Calculated properties

crystal & symmetry & case & functional & remark & result \\
\hline
La4In5Se13 & Pbam & - & r2SCAN & - & volume 27.2 Å³ per atom \\
Ir$_{3}$Mn & No. 63 & - & r2SCAN & - & volume 13.9 Å³ per atom \\
NiIrCoSi$_{6}$ & No. 156 & - & LDA & doubtful: it includes the strain energy of another functional's geometry & formation enthalpy -0.53 eV atom⁻¹ \\
Mo$_{2}$W$_{3}$Ta$_{2}$ & No. 166 & +2% biaxial strain in the (0001) plane, other dimensions held & r2SCAN+SOC & - & near-Fermi-level density of states (DOS, window half-width ≈ 0.2 eV) 0.389 states/eV per atom \\
Ru5Pt4 & I4/mmm & +3% uniaxial strain along [110] & PBEsol+DMFT & - & largest long-lived d-shell local moment in the paramagnetic state 0.165 μB; largest instantaneous d-electron local moment 1.603 μB; quasiparticle mass enhancement factor m*/m$_{b}$ 1.178 \\
Ni$_{3}$Co$_{3}$Ru & No. 160 & +0.75% biaxial strain in the (0001) plane & r2SCAN & - & magnetic moment 1.22 Bohr magnetons per atom \\
CoFeMn$_{2}$C$_{4}$ & No. 82 & -1.2% uniaxial strain along [001] & HSE06 & - & magnetic moment 0.67 Bohr magnetons per atom \\
CsCu2P & I41/amd & at 1 GPa & r2SCAN & - & volume 29.1 Å³ per atom \\